Compound & Space group & Method & Remark & Result \\
\hline
Zr7Sn16TcO48 & P-31m & r²SCAN & the magnetic order is undecided & net magnetization 0.0 Bohr magnetons per atom \\
MgZnS2 & I-42d & r²SCAN & no self-trapped carrier was found & E$_{ST}$ (hole) 0.00 eV \\
B$_2$AsP & Pca2$_1$ & r²SCAN & - & net magnetization 0.0 Bohr magnetons per atom \\
Al$_4$Be$_2$Rh$_8$CsTe$_2$ & P4/mmm & r²SCAN & - & density ρ 7.73 g/cm3; formation energy ΔE$_{cp}$ relative to the most competing phases 21 meV atom⁻¹; cohesive energy 5.04 eV per atom; total density of states (TDOS) at E$_F$ 0.25 per eV per atom \\